Calculated properties

compound; space group; case; method; calculated direct band gap [eV]
NH4At; Imm2, No. 44; +2% biaxial strain parallel to (001); DFT-r2SCAN; 3.357
B2PSb; R3m, No. 160; -; GW (G0W0 from HSE06); 1.909
MgCd2ZnTe4; R3m, No. 160; -; DFT-PBEsol; 0.833
Tl3VO4; Imm2, No. 44; +1.5% [100] uniaxial strain; DFT-r2SCAN; 2.877